{"formula": "tetragonal Ba2ReO4", "sg": "I4/mmm, no. 139", "xc": "r2SCAN+rVV10", "density [g/cm^3]": 8.10, "ΔE vs. competing phases [meV atom⁻¹]": -5, "E_coh [eV/atom]": 5.97}
{"formula": "rhombohedral FeO", "sg": "R-3m, no. 166", "experimental value": "FeO (cubic, Fm-3m): density 5700 kg/m³ (298 K)", "xc": "r2SCAN+U", "density [g/cm^3]": 4.99, "ΔE vs. competing phases [meV atom⁻¹]": 153, "Fermi-level density of states [per eV per atom]": 0.71}